Computed values

Calculations on near-interfacial V_O defect with one N atom added, a-HfO2 on a-InGaZn4O7 (0.9 angstroms inside the InGaZn4O7 (amorphous) from interface 2) with DFT (r2SCAN) (remark: one site in one model; one charge is only metastable; the glass itself may hold the carrier; includes a wider rearrangement of the stack; the same calculation in HSE06 missed its lab check) yield a defect level (+4/+3) above E_V of a-InGaZn4O7 of 1.37 eV and a defect level (+2/+1) above E_V of a-InGaZn4O7 of 1.41 eV.